Calculations on P_{S} (site 2 of 6) in Zn5CdS6 (P3m1, #156) (1 in 18) with DFT (r2SCAN) yield a lattice constant a of 3.844 Å, a lattice constant c of 19.16 Å, a mean distance from the doped site to its 4 nearest neighbours of 2.355 Å and a change in volume per atom of -0.081 %.
Calculations on the (100) surface of Ag2InAlSe4 (I-4) (12.0 Å film) with HSE06@PBE yield an ionization energy of 6.40 eV.